Hf3C2O (C2/m), (100) surface, 9.7 Å film / MACE-MPA-0 (machine-learned potential) / surface formation energy: 2.14 J m-2
Ge<sub>2</sub>SnF<sub>8</sub> (C2/m, no. 12), freestanding sheet, number of layers: 3 / HSE06 / calculated smallest direct gap: 4.780 eV / directionally averaged hole effective mass (harmonic mean): 2.240 m_0
Zr8C3N4O (R-3m) / r2SCAN+D3(BJ)-ATM / density of states within about 0.4 eV of the Fermi energy: 0.259 states/eV per atom
TiTa<sub>4</sub>NbC<sub>6</sub> (Pmm2, no. 25), point defect Sn<sub>Nb</sub>, 1 in every 4 substituted / r2SCAN / density of states within about 0.4 eV of the Fermi energy: 0.301 states/eV per atom
Pt<sub>3</sub>In<sub>2</sub>Sb (Cmcm, no. 63), (010) face, 7.1 Å slab / r2SCAN / surface formation energy: 0.91 J m-2
Sr<sub>2</sub>FeNbO<sub>6</sub> (strontium iron niobate) (P2<sub>1</sub>/c, no. 14), neutral point defect V<sub>Nb</sub>, pure-element reservoirs, 40-atom supercell / HSE06 (remark: not the ground state; doubtful: it includes the strain energy of another functional's geometry) / formation enthalpy: 16.09 eV
La<sub>8</sub>As<sub>3</sub>Se<sub>5</sub> (R-3m, no. 166), point defect I<sub>Se</sub> (site 1 of 3), 1 in every 10 substituted / HSE06 / density of states within about 0.4 eV of the Fermi energy: 0.389 states/eV per atom
ordered HfGe<sub>0.5</sub>Si<sub>0.5</sub>O<sub>4</sub> (C2, no. 5), point defect La<sub>Hf</sub> (site 1 of 2), 1 in every 4 substituted / PBEsol (remark: doubtful: it relaxed to a cell whose proportions differ from the given one's by over 8%) / total spin moment m<sub>s</sub> of the cell: 0.998 μB / maximum site-projected spin moment: 0.122 μB